First-principles data

Crystal, Space group, Case, Functional, Result
Hf3P(111) slab, "P4_2/n, No. 86", -, r2SCAN, surface energy 2.03 J/m²
cubic perovskite SrSnO3, -, -, r2SCAN+rVV10, "electrons' distance to the next band at their edge 3.51 eV; holes' least distance to the next band, among the states near their edge 0.00 eV; hole mass in the lightest direction 1.85 mₑ; hole mass in the heaviest direction 1.85 mₑ; distance from the holes' edge to the other spin's 0.00 eV; holes' distance to the next band at their edge 0.00 eV"
TiTaCu, P4/nmm, interstitial N, r2SCAN, binding energy of one added N atom 3.18 eV; volume that one added N atom takes up 6.2 Å³; change of the cell's net moment with one N atom added 0.00 μB
BaIn2Ge2, "P-3m1, No. 164", -, r2SCAN, volume 28.5 Å³ per atom
KPd2, "Fd-3m, No. 227", -, r2SCAN, energy of formation -0.05 eV per atom
Zr2CoAs, P21/m, -, r2SCAN, density 7.41 g/cm³; energy above competing phases 22 meV/atom; cohesive energy 5.57 eV/atom; states at Fermi level 0.59 per eV per atom
CaRhZn2, Cmcm, -, r2SCAN, energy of formation -0.44 eV per atom
CaSiF6, "Fm-3m, No. 225", -, r2SCAN, bulk modulus 70 GPa
CuGe2P3, "Cc, No. 9", -, r2SCAN+rVV10, volume 18.9 Å³ per atom
PbFCl-type BaIF, -, -, r2SCAN+rVV10, energy of formation -3.24 eV per atom
La3Ga5O12, Ia-3d, -, "r2SCAN (on a learned potential's structures, which DFT didn't relax again where its forces were small, with any size correction from that potential's own relaxations)", migration barrier for interstitial Cu along the easiest path 0.344 eV
BaIn4(103) slab, "I4/mmm, No. 139", -, r2SCAN, surface energy 0.58 J/m²